Crystal	System	Theory	Remark	Result
non-crystalline In–Ga–Zn oxide with [In]:[Ga]:[Zn] = 4:2:3	Zn atom (bonded to 4 O at 1.91 to 2.13 Å), defect-free, quenched sample 2	HSE06 on r2SCAN geometries	such values missed their lab check; a learned potential made the glass	quadrupole coupling C_Q of ⁶⁷Zn 32.5 MHz
gaseous Zr(OH)	name: hydroxozirconium	ωB97M-V//ωB97X-D3(BJ)	-	change in the cation's energy on relaxing from the neutral's geometry -0.03 eV; change in the anion's energy on relaxing from the neutral's geometry -0.12 eV
low-cristobalite SiO2 (101) facet terminated by single silanols at 4.9/nm²	C atom (bonded to 3 H and Al; one of 5 alike) of intact adsorbed Al2Me6, coverage 0.61 per nm²	r2SCAN ΔSCF on r2SCAN+rVV10 geometries	not checked against measurements; partly dissociated, with a bond stretched by over 18%	core-level C 1s binding-energy shift (relative to C bonded to 3 H and Al in gaseous Al2Me6) -0.53 eV; initial-state part of the C 1s shift (relative to C bonded to 3 H and Al in gaseous Al2Me6) 0.17 eV; final-state (screening) part of the C 1s shift (relative to C bonded to 3 H and Al in gaseous Al2Me6) -0.70 eV
free-standing (101) slab of tetragonal (P42/nmc) ZrO2 with 5 cation layers	indexed on a 3.6 × 3.6 × 5.2 Å cell, with 4 HF taken up on each face per 45 Å² cell	one-shot HSE06 on r2SCAN+rVV10 orbitals and geometries	not checked against measurements; sensitive to the arrangement of H; the k-mesh can miss a band edge	electron affinity (from the bulk band edge, mean of both faces) 2.33 eV